crystal, space group, system, method, remark, result
a-InGaZnO (In:Ga:Zn = 1:2:1), -, "O atom (neighbours Ga at 1.86 Å (which has 5 O), Zn at 1.91 Å (4 O), In at 2.06 Å (5 O); 2.53 Å from the defect) at an O vacancy (charge +2; the missing O was bonded to 1 In and 2 Ga; nearest metals In at 1.8 Å, Ga at 1.9 Å, Ga at 2.2 Å, Ga at 3.5 Å and Zn at 3.7 Å)", LAK ΔSCF on r2SCAN geometries, "not checked against measurements; a learned potential made the glass; includes a lasting rearrangement of the glass; without the cell's charged background, about 0.2 eV higher per unit of positive charge", XPS chemical shift ΔEb of the O 1s level relative to its mean in the defect-free film -0.49 eV
non-crystalline HfO2 with 6.7 surface OH groups per square nanometer, -, "reaction [C6H5N]H* + HfCp2Me2 → [C6H5N]Hf(C5H5)2Me* + CH4 (HfCp2Me2 = bis(cyclopentadienyl)dimethylhafnium) at a full inhibitor layer of aniline (bound by aniline + OH* → C6H6N* + H2O; 4.2 per nm²), less one molecule per cell,, supercell area of 1.19 nm²", r2SCAN+rVV10, one patch of a glass that a learned potential made, Bader partial charge on the reacting N atom in the transition-state structure -1.43 e; Bader partial charge on the reacting H atom in the transition-state structure 0.31 e; Bader partial charge on the reacting Hf atom in the transition-state structure 2.19 e; Bader partial charge on the reacting C atom in the transition-state structure -0.39 e
single Ta adatom on a free-standing pristine 1T-PtS2 monolayer, -, at its adsorption site, r2SCAN+rVV10, -, net Bader charge of Ta 2.08 e; r_min(Ta–S) 2.31 Å; r_min(Ta–Pt) 2.51 Å
low-cristobalite SiO2 (101) facet terminated by single silanols at 4.9/nm², -, "Cl atom (in Cl2H2MoNO; bonded to Mo; accepting an H bond from O; one of 2 alike) of the adsorbed product of the step O-MoOCl3* + NH3 → O-MoOCl2(NH2)* + HCl (earlier: MoOCl4 binds at O-H and loses Cl as HCl), surface coverage 0.61 nm⁻²", r2SCAN ΔSCF on r2SCAN+rVV10 geometries, "its lab check passed, but had no case like this; the product may have lower forms", chlorine 2p3/2 ionisation energy referred to the adsorbate-free surface's vacuum level after calibration against a single measured line 204.34 eV
Mo, -, "Mo vacancy (Vac(Mo)) diffusion, path: a nearest-neighbour hop", DFT (PBEsol), -, diffusion barrier 1.29 eV
Nb(CH3NCH2)(N(CH3)2)4 adsorbed on Si-terminated NbSi2(10-12), -, -, rev-vdW-DF2, -, net charge of the adsorbed species by Bader analysis -0.86 e; ΔΦ upon adsorption (1 adsorbate per 2.05 nm²) -1.45 eV; top harmonic vibrational frequency of the adsorbed species 3075 cm^-1
amorphous InGaZnO4 generated with a cooling rate of 270 K/ps, -, "Zn atom (neighbours O at 1.86, 1.87 and 1.89 Å; nearest metal Ga at 2.75 Å; 2.62 Å from the defect) at an O vacancy (charge +2; the missing O was bonded to 1 In and 2 Zn; nearest metals Zn at 2.6 Å, Zn at 2.7 Å, In at 3.1 Å, Zn at 3.5 Å and Ga at 3.6 Å)", HSE06 ΔSCF on r2SCAN geometries, "not checked against measurements; a learned potential made the glass; includes a lasting rearrangement of the glass; without the cell's charged background, about 0.2 eV higher per unit of positive charge", XPS chemical shift ΔEb of the Zn 2p level relative to its mean in the defect-free film 0.67 eV
cubic O3Y2, -, Ag interstitial, hybrid DFT (HSE06), a lower state may be missing; the carriers may be the host's own; this method missed its lab check on levels, "spectral width of the emission at room temperature (e⁻ capture, initial q = +2) 0.70 eV"
Pca2₁ ZrO2 with an uncompensated oxygen-vacancy concentration of 3.12% of the O sublattice, -, "Zr32O62 cell at zero stress, most favorable ferroelectric switching path found without constraints in 32 formula units", r2SCAN+rVV10, not checked against measurements; a path that begins at a vacancy wasn't tried, ΔEsw (switching barrier) 43.2 meV per formula unit
gas-phase reaction AuMe3(py) → AuMe3 + pyridine, -, py: pyridine, ωB97M-V//PBE0-D3(BJ), this method missed its lab check, BDE at 298 K 123.4 kJ/mol; Gibbs free energy change of the reaction at 298 K and 1 bar 69 kJ/mol; Gibbs free energy change of the reaction at 500 K and 1 bar 31 kJ/mol; Gibbs free energy change of the reaction at 700 K and 1 bar -6 kJ/mol
"H-transfer step from adsorbed CH3N to the Ni(111) surface, CH3N* → CH2N* + H*", -, -, harmonic transition-state theory on rev-vdW-DF2, this method missed its lab check on barriers, "base-10 logarithm of the forward reaction rate constant in s⁻¹ at 200 °C 4.8; base-10 logarithm of the forward reaction rate constant in s⁻¹ at 300 °C 6.2; base-10 logarithm of the forward reaction rate constant in s⁻¹ at 400 °C 7.1; log10 of the reverse rate constant in s⁻¹ at 300 °C, per site at unit coverages 6.5"
a-InGaZnO (In:Ga:Zn = 2:1:2), -, "O atom (bonded to 1 In and 3 Ga; 3.28 Å from the defect) at interstitial H (charge -1; as H on metal; nearest metals In at 1.8 Å, In at 2.0 Å, In at 3.0 Å, Ga at 3.0 Å and Zn at 3.2 Å)", HSE06 on r2SCAN geometries, such values missed their lab check; a learned potential made the glass; usually not the lowest form at this charge, ¹⁷O quadrupole coupling constant (C_Q) -1.92 MHz
amorphous In-Zn oxide (In:Zn = 1:5), -, "O atom (bonded to 1 In and 3 Zn; 2.89 Å from the defect) (the lower in coupling of 2 such) at an O vacancy holding one H (charge +1; as H on metal; the missing O was bonded to 1 In and 4 Zn; nearest metals Zn at 1.8 Å, Zn at 2.2 Å, In at 2.2 Å, Zn at 2.6 Å and Zn at 2.7 Å)", HSE06 on r2SCAN geometries, such values missed their lab check; a learned potential made the glass, ¹⁷O quadrupole coupling constant (C_Q) -2.81 MHz
perovskite-type BaTiO3, -, "(001) layer strained to match the SrRuO3 lattice in plane, P4mm symmetry, referred to pseudocubic axes a ≤ b", DFT-LDA, not checked against measurements, average a-axis polar displacement of titanium atoms 0.000 Å; polar displacement parallel to b averaged over titanium sites 0.000 Å; average c-axis polar displacement of titanium atoms 0.170 Å
a-InGaZnO (In:Ga:Zn = 3:1:1), -, "O atom (bonded to 3 In; 2.66 Å from the defect) at an O vacancy (charge 0; the missing O was bonded to 4 In; nearest metals In at 1.9 Å, In at 2.0 Å, In at 2.6 Å, In at 2.6 Å and In at 3.6 Å)", DFT (r2SCAN), not checked against measurements; a learned potential made the glass; with the core hole its sign may differ, "initial-state O 1s core-level shift (CLS) from the mean O binding energy in the defect-free film -0.10 eV; O 1s binding energy shift in the initial-state approximation, relative to the same atom without the defect 0.28 eV"
"Al0.75Sc0.25N with 8.33% cation-site La doping in the layered-hexagonal (h-BN-type) phase, layers held planar", -, "epitaxially strained to the (0001) plane of the wurtzite phase at -2% biaxial strain, single Al32Sc12La4N48 SQS", r2SCAN+rVV10, -, mean qB(Al) 2.49 e; mean qB(La) 1.73 e; mean qB(Sc) 1.86 e; mean qB(N) -2.27 e
reaction SiC* → C* + Si* on Si-terminated tetragonal WSi2(112), -, -, r2SCAN+rVV10//rev-vdW-DF2, not checked against measurements; the surface itself rearranges, reaction energy with each species adsorbed separately 0.79 eV
wurtzite GaN doped with 50% Y on the cation sites, -, "0 GPa, one Ga24Y24N48 quasirandom supercell, spatially uniform +P to −P switching through P6_3/mmc", DFT (r2SCAN), the same calculation in r2SCAN+rVV10 missed its lab check; real films switch at far lower fields, "intrinsic Ec from the steepest slope of the path (forward) 14.8 MV/cm; ideal coercive field from the steepest point of the switching energy profile, backward 14.7 MV/cm"
β-Si3N4(0001) with 6.0 × 10¹⁴ NH2/cm² and 6.0 × 10¹⁴ NH/cm², -, "etch step (*N)2(*NH)Si(OCH3) + HF(g) + H2O(g) → (*N)2SiF(OCH3)···*NH2 + H2O(g) (HF adding across the Si-N back bond (to *NH), with H2O as the proton's relay), in-plane cell area of 1.50 nm²", r2SCAN+rVV10, -, "E_HOMO − E_vac of the slab before reaction -4.30 eV; vacuum-referenced lowest unoccupied eigenvalue of the slab prior to the step -0.53 eV; top of the slab's occupied states relative to vacuum at the end of the step, with any evolved gas removed -4.34 eV; position of the slab's lowest empty electronic level after the step and loss of any gaseous product (vacuum level set to zero) -0.67 eV"
wurtzite ZnO, P63mc, "As on O's site, charge +1, spin 1, about C1 symmetry, nucleus: O with 4 Zn at 1.93 to 2.00 Å, 3.26 Å from the atom with the most spin, mean of 3 alike", DD-PBE0 on HSE06 geometries, -, "¹⁷O isotropic hyperfine coupling constant -9.41 MHz; axial component of the ¹⁷O hyperfine tensor, (A∥ − A_iso)/2 -4.57 MHz; ¹⁷O quadrupole coupling constant -1.00 MHz; net spin within the atom's Voronoi cell 0.056 electrons"
"Si–H bond-breaking reaction of Si(OSiH3)3–H, a cluster model for native SiO_x on Si, with NH2O⁻(aq)", -, "microsolvated by 3 extra waters, 1 mol/L etchant, associative route", ωB97M-V/SMD//B3LYP-D4, this method missed its lab check, "largest free energy barrier at 25 °C measured from the reactants or any preceding minimum 55.2 kJ/mol; log10 of the pseudo-first-order Eyring rate constant per bond in s⁻¹ at 25 °C and 1 mol/L etchant 3.1; log k2 (Eyring, per bond, k2 in M⁻¹ s⁻¹, 25 °C, infinite dilution) 5.6"
gas-phase reaction WF4 + H2 → WHF3 + HF, -, -, PBE0-D3(BJ), not checked against measurements, reaction enthalpy at 298 K 89.5 kJ/mol; ΔS of reaction at T = 298 K and p = 1 bar 51 J/(mol K)
"In2O3:Sc (Ia-3, [Sc] = 9.5×10²⁰ cm⁻³, 3.12% of In sites)", -, "ordered neutral dopants, site CN = 6 (O neighbors), undoped-host lattice (r2SCAN), site sym. 2, w/o SOC", HSE06 on r2SCAN geometries, "not checked against measurements; another form is close in energy, and other methods may prefer it", number of itinerant carriers in the host bands per dopant 0.00; theoretical gap between occupied and unoccupied bands of the doped supercell at the sampled k-points 2.663 eV
reaction AlH(CH3)2* + TaI5* → AlH(CH3)2I* + TaI4* on the Al-terminated Al3Ta(110) surface, -, -, harmonic transition-state theory on optB88-vdW//rev-vdW-DF2, "the same calculation in rev-vdW-DF2 missed its lab check on barriers; only an estimate, as no saddle converged", "log10 of the forward reaction rate per site in s⁻¹ at unit coverages and 200 °C 5.7; log10 of the forward reaction rate per site in s⁻¹ at unit coverages and 300 °C 6.9; log10 of the forward reaction rate per site in s⁻¹ at unit coverages and 400 °C 7.7; log10 of the reverse rate constant in s⁻¹ at 300 °C, per site at unit coverages -3.9"